{"compound": "NiCo2PtAl2", "space_group": "P-4m2", "method": "LDA", "net magnetization [μB per atom]": 0.56}
{"compound": "Al6CuNi5", "space_group": "Cmmm", "system": "+2.4% [001]/[100] shear strain", "method": "MACE-MPA-0 (machine-learned potential)", "energy relative to the unstrained structure [meV per atom]": 2.436, "shear stress τ [GPa]": 2.681}
{"compound": "ordered Sc0.25In0.5Al0.25N", "space_group": "P-42m", "method": "PBEsol", "remark": "doubtful", "directionally averaged hole effective mass (harmonic mean) [m_0]": 1.512}
{"compound": "Al4PtZn", "space_group": "I422", "system": "under uniaxial strain of +0.8% in the [001] direction", "method": "LDA", "V/N [A^3/atom]": 15.6}